Computed values

anatase TiO2(001) hydroxylated to 4.7 terminal OH groups/nm², surface Ti atom (bonded to 5 O, and to Cl of the adsorbate; 1.6 Å below the adsorbate-free surface's top heavy atom; one of 3 alike) beside intact adsorbed HfCl4, adsorbate coverage of 0.78 per nm² / PBEsol ΔSCF on r2SCAN+rVV10 geometries (remark: its lab check passed, but had no case like this; the real surface's full reconstruction is left out; less sure for a transition metal in a compound) / core-level Ti 2p3/2 binding-energy shift (relative to the substrate's own line): -0.17 eV
bare TiN(100), surface Ti atom (bonded to H and 5 N, and to Si of the adsorbate; 0.1 Å below the adsorbate-free surface's top heavy atom) beside intact adsorbed SiH3, coverage 0.86 per nm² / RPBE ΔSCF on r2SCAN+rVV10 geometries (remark: its lab check passed, but had no case like this) / core-level Ti 2p3/2 binding-energy shift (relative to the substrate's own line): 0.11 eV